PBEsol predicts that the (110) face of NiB (nickel monoboride) (I4₁/amd) (5.2 Å film) has a near-Fermi-level density of states (DOS, window half-width ≈ 0.2 eV) of 0.453 states/eV per atom. r2SCAN gives SrCa2Ga2 (I4/mmm) a near-Fermi-level density of states (DOS, window half-width ≈ 0.2 eV) of 0.741 states/eV per atom. PBEsol predicts that the (110) surface of Pd2Ni2Zn3 (R-3m) (10.5 Å film) has a near-Fermi-level density of states (DOS, window half-width ≈ 0.2 eV) of 0.516 states/eV per atom. r2SCAN gives Sc₃GeN(101) (P4/mbm) (7.1 Å film) a near-Fermi-level density of states (DOS, window half-width ≈ 0.2 eV) of 0.754 states/eV per atom. r2SCAN+SOC predicts that the (100) surface of Ta2NbGa2 (P4/mbm) (13.7 Å film) has a near-Fermi-level density of states (DOS, window half-width ≈ 0.2 eV) of 0.554 states/eV per atom. HSE12s gives a (010) film of MoPt2Si2Ge (about 9 Å thick (on the ordered crystal's own axes), with Ni for the outermost Si) a near-Fermi-level density of states (DOS, window half-width ≈ 0.2 eV) of 0.376 states/eV per atom. HISS gives YZr₅Zn₆(001) (Immm) (14.1 Å film) a near-Fermi-level density of states (DOS, window half-width ≈ 0.2 eV) of 0.481 states/eV per atom. LDA gives Mg₅Sc₃ (I4/mmm) a near-Fermi-level density of states (DOS, window half-width ≈ 0.2 eV) of 0.941 states/eV per atom.